First-principles data

| Formula | Space group | Case | Theory | Remark | Result |
|---|---|---|---|---|---|
| F-terminated Si(100)-(2×1) (one F per dimer atom) | - | C atom (in C2H6Al; bonded to 3 H and Al; one of 2 alike) of reacted AlMe3 (split into C2H6AlF (with F from the slab, on F) and CH3 (on Si)), θ = 0.85 nm⁻² | r2SCAN+rVV10 | other products may be lower | C-H bond length (min) 1.09 Å; maximum bond distance r_max(C–H) 1.10 Å; bonded C–Al distance 1.94 Å; vertical distance above the highest heavy atom of the adsorbate-free surface 0.9 Å |
| the reaction SiCl4* → SiCl3* + Cl* on Co/Si-terminated CoSi2(110) | - | - | RPBE//rev-vdW-DF2 | the saddle is mainly another motion than the bond's breaking | energy of the activated complex relative to the reactant in the gas phase 1.08 eV |
| wurtzite AlN | P63mc | B on Al's site next to interstitial H, charge +1, Cs symmetry, local vibrational mode: the highest of 3, mainly a stretch of N-H | HSE06 at r2SCAN's lattice | - | harm. freq. 3602 cm^-1 |
| monoclinic zirconium oxide | - | vacancy-mediated nitrogen diffusion on the oxygen sublattice, path: the lowest for long-range travel along one line, charge -1 | DFT-HSE06 | not checked against measurements | migration energy barrier 2.94 eV |
| RhZn13 | No. 12 | DFT structure at the r2SCAN level, a axis longest and c shortest | LAK | - | Fermi velocity averaged over the Fermi surface 10.4 ×10⁵ m/s |
| monoclinic HfO2 | P21/c | Be on Hf's site, charge -2, Be relaxed off the site, like an interstitial beside a vacancy | DFT-r2SCAN | - | Be self-force constant along the softest principal axis 8.4 eV/Å²; middle eigenvalue of the on-site force-constant matrix of Be 16.5 eV/Å²; Be self-force constant along the stiffest principal axis 26.1 eV/Å² |
| bond-switching model of amorphous SiO2 at normal density | - | one He atom, in the ring of 9 Si and 9 O forming one cell's limiting constriction, whose centre lies 2.1 Å from the nearest atom of the undistorted network, shortest contact 2.32 Å for He···O | r2SCAN+rVV10 | this method missed its lab check on average over such films; the glass is a bond-switching model | permeation activation energy EP (maximum along the most favorable pathway through the glass, measured from the free gas) 0.26 eV; energy barrier for diffusion along the easiest path through the glass (highest point minus lowest-energy site) 0.31 eV; ZPE-corrected minus uncorrected permeation barrier 0.04 eV |
| gallium zinc oxide (amorphous, 2 Ga per 1 Zn) | - | Ga atom (with a share of the trapped electrons; neighbours O at 1.94, 1.94 and 2.23 Å; H at 1.76 Å; nearest metal Ga at 2.50 Å; 1.74 Å from the defect) at an O vacancy holding one H (charge -1; as H on metal; the missing O was bonded to 2 Ga and 2 Zn; nearest metals Ga at 1.1 Å, Ga at 1.7 Å, Zn at 2.5 Å, Ga at 3.2 Å and Zn at 3.4 Å) | HSE06 ΔSCF on r2SCAN geometries | not checked against measurements; a learned potential made the glass; metals trap two of the electrons, and in HSE06 such forms are almost never as stable as charge +1; includes a lasting rearrangement of the glass; without the cell's charged background, about 0.2 eV higher per unit of positive charge | Ga 2p core-level shift (CLS) from the mean Ga binding energy in the pristine film -0.45 eV |